{"formula": "rhombohedral Ca4IrO6", "sg": "R-3c", "case": "Ag(Ca) (8-fold site), 1 out of 16", "xc": "DFT (PBEsol)", "substitution energy [eV]": 6.24}
{"formula": "fluorite-type PtSn2", "case": "Mg(Sn), 1 out of 16", "xc": "MS2", "remark": "doubtful: it includes the strain energy of another functional's geometry", "substitution energy [eV]": -0.86}
{"formula": "chalcopyrite CdSiP2", "case": "Ta(Cd), 1 out of 10", "xc": "DFT (PBEsol)", "substitution energy [eV]": 1.96}
{"formula": "tetragonal MgCr5Se8", "sg": "I-4m2", "case": "S(Se) (next to 4 Cr), 1 out of 16", "xc": "PET-OMat-S (machine-learned potential)", "substitution energy [eV]": -0.27}
{"formula": "hexagonal MnAl2Si", "sg": "P63/mmc", "case": "Zn(Al), 1 out of 16", "xc": "mBEEF", "remark": "doubtful: it includes the strain energy of another functional's geometry", "substitution energy [eV]": 0.53}
{"formula": "rhombohedral MgPbF6", "sg": "R-3", "case": "In(Pb), 1 out of 4", "xc": "r²SCAN+rVV10", "substitution energy [eV]": 0.75}
{"formula": "tetragonal Ca2Pd3Al4Ge", "sg": "P-4m2", "case": "Y(Ca), 1 out of 8", "xc": "r²SCAN+rVV10+SOC", "remark": "doubtful: it includes the strain energy of another functional's geometry", "substitution energy [eV]": -0.60}
{"formula": "LaAt3", "case": "I(At) (2-fold site) in a sheet, 1 out of 24", "xc": "r2SCAN meta-GGA", "substitution energy [eV]": -0.18}